| Compound | Symmetry | Theory | Plasma frequency [eV] | RMS Fermi velocity [×10⁵ m/s] | Resistivity–mean free path product (ρλ) [×10⁻¹⁶ Ω m²] | ħω_p,min [eV] | Maximum plasma frequency [eV] | Best-axis ρλ [×10⁻¹⁶ Ω m²] |
|---|---|---|---|---|---|---|---|---|
| ZrPd$_{5}$Pt$_{6}$ | Immm | r2SCAN | 3.95 | 2.81 | 10.5 | 3.73 | 4.25 | 9.22 |
| Zr$_{3}$Cu$_{2}$Zn$_{9}$ | Immm | r2SCAN | 3.32 | 4.04 | 19.7 | 2.62 | 3.91 | 14.6 |
| Ag8AuZn2 | C2/m | r2SCAN | 7.92 | 12.5 | 10.2 | 7.36 | 8.29 | 9.55 |
| Mg$_{2}$NiAuN | P4/mmm | r2SCAN | 3.00 | 5.30 | 32.8 | 2.82 | 3.33 | 22.5 |